binary-encounter-Bethe (BEB) theory on G0W0 levels//ωB97X-D3(BJ) predicts that gaseous CH3CF2 (name: 1,1-difluoroethyl radical) (remark: not checked against measurements) has an electron-impact ionization rate coefficient (Maxwellian electrons, kT = 2 eV) of 7.3e-17 m³/s, an electron-impact ionization rate coefficient (Maxwellian electrons, kT = 3 eV) of 6.4e-16 m³/s, an electron-impact ionization rate coefficient (Maxwellian electrons, kT = 5 eV) of 5.1e-15 m³/s and an electron-impact ionization rate coefficient (Maxwellian electrons, kT = 10 eV) of 3.4e-14 m³/s.
HSE06-D3//r²SCAN+rVV10 gives MeOH adsorbed on fluorinated bixbyite In2O3(111), with 10.1 F per nm² (coverage 0.56 per nm², intact) (remark: not checked against measurements; one of several forms of this termination) an adsorption energy (negative if bound) of -1.29 eV.
HSE06-D3(BJ)//r²SCAN+rVV10 with a ωB97M-V cluster correction predicts that the reaction O-SiH2Me* + NH3 → O-SiHMe(NH2)* + H2 (co-reactant's ligand exchange; following O-H* + SiH3Me → O-SiH2Me* + H2; the grafted Si is bonded to one O of the surface) on α-cristobalite SiO₂(101) slab with 4.9 single Si–OH groups per square nanometer of surface (1.63 nm² cell) (remark: r2SCAN+rVV10 missed its lab check on barriers; a higher saddle may lie on the way) has an activation barrier (from the adsorbed state) of 1.49 eV, a transition-state energy (relative to the separated reactants) of 0.80 eV and a reverse barrier (from the adsorbed products) of 1.73 eV.
optB88-vdW//rev-vdW-DF2 predicts that CHOH adsorbed on the (111) surface of iridium precovered with 1.9 hfac per nm² (1.61 nm² cell, hfac: hexafluoroacetylacetonate) (remark: the same calculation in rev-vdW-DF2 missed its lab check on clean surfaces) has a formation energy (against CH4(g), H2O(g) and H2(g)) of 0.83 eV.